First-principles data

compound	symmetry	functional	result
CsCd2MnBr8	No. 2	r2SCAN+U+rVV10	per-atom electron population of the occupied Cs(5p) states 6.0; barycentre of the filled part of the Cs 5p band referenced to the valence band edge Ev -6.74 eV; per-atom electron population of the occupied Cd(4d) states 10; barycentre of the filled part of the Cd 4d band referenced to the valence band edge Ev -7.46 eV; per-atom electron population of the occupied Mn(3d) states 5.2; barycentre of the filled part of the Mn 3d band referenced to the valence band edge Ev -3.94 eV
KGe2SbBr8	No. 2	r2SCAN+rVV10	per-atom electron population of the occupied K(3p) states 6.0; barycentre of the filled part of the K 3p band referenced to the valence band edge Ev -12.86 eV; per-atom electron population of the occupied Ge(4s) states 1.9; barycentre of the filled part of the Ge 4s band referenced to the valence band edge Ev -6.47 eV; per-atom electron population of the occupied Ge(4p) states 1.7; per-atom electron population of the occupied Sb(5s) states 2.0
Fe2(C2O4)(HPO4)2·2H2O	No. 2	r2SCAN+U+rVV10	per-atom electron population of the occupied Fe(3d) states 5.6; barycentre of the filled part of the Fe 3d band referenced to the valence band edge Ev -5.51 eV; per-atom electron population of the occupied H(1s) states 0.4; barycentre of the filled part of the H 1s band referenced to the valence band edge Ev -7.07 eV; per-atom electron population of the occupied C(2p) states 1.8; barycentre of the filled part of the C 2p band referenced to the valence band edge Ev -6.29 eV
Y4IrCu3	Pmm2	r²SCAN	per-atom electron population of the occupied Y(4d) states 2.1; occupied Y 4d band center relative to the Fermi level -2.06 eV; per-atom electron population of the occupied Ir(5d) states 8.2; occupied Ir 5d band center relative to the Fermi level -2.51 eV; per-atom electron population of the occupied Cu(3d) states 9.7; occupied Cu 3d band center relative to the Fermi level -3.34 eV
Sr4IrSn8	No. 25	r²SCAN	per-atom electron population of the occupied Ir(5d) states 8.3; occupied Ir 5d band center relative to the Fermi level -2.80 eV; per-atom electron population of the occupied Sn(5s) states 1.6; occupied Sn 5s band center relative to the Fermi level -7.15 eV; per-atom electron population of the occupied Sn(5p) states 2.9; occupied Sn 5p band center relative to the Fermi level -2.50 eV
KNa3(SeO3)2	No. 147	r²SCAN	per-atom electron population of the occupied K(3p) states 6.0; barycentre of the filled part of the K 3p band referenced to the valence band edge Ev -11.86 eV; per-atom electron population of the occupied Se(4p) states 2.2; barycentre of the filled part of the Se 4p band referenced to the valence band edge Ev -4.65 eV; per-atom electron population of the occupied O(2p) states 5.0; barycentre of the filled part of the O 2p band referenced to the valence band edge Ev -2.20 eV
TlCdMoF6	P-31c	r2SCAN+U	per-atom electron population of the occupied Tl(6s) states 1.9; barycentre of the filled part of the Tl 6s band referenced to the valence band edge Ev -2.78 eV; per-atom electron population of the occupied Tl(6p) states 0.3; barycentre of the filled part of the Tl 6p band referenced to the valence band edge Ev -4.42 eV; per-atom electron population of the occupied Cd(4d) states 10; barycentre of the filled part of the Cd 4d band referenced to the valence band edge Ev -7.28 eV
YNiSi	No. 62	r²SCAN	per-atom electron population of the occupied Y(4d) states 2.2; occupied Y 4d band center relative to the Fermi level -2.63 eV; per-atom electron population of the occupied Ni(3d) states 8.8; occupied Ni 3d band center relative to the Fermi level -1.97 eV; per-atom electron population of the occupied Si(3p) states 3.2; occupied Si 3p band center relative to the Fermi level -2.80 eV